KAgO2 (C2/m); SevenNet-l3i5 (machine-learned potential); formation energy per atom -0.67 eV per atom
orthorhombic LaZn2 (Imma), -0.75% equibiaxial strain in (010); GGA-PBEsol; longest Zn bond length in the first coordination shell 2.753 Å; perpendicular strain ε⊥ along the (010) normal 0.670 %
orthorhombic Pb4SSeTe2 (Pmmm); HLE16; calculated band gap Eg 1.18 eV
Ti3Pt3GeSi2 (Imm2); SevenNet-0 (machine-learned potential); K0 153 GPa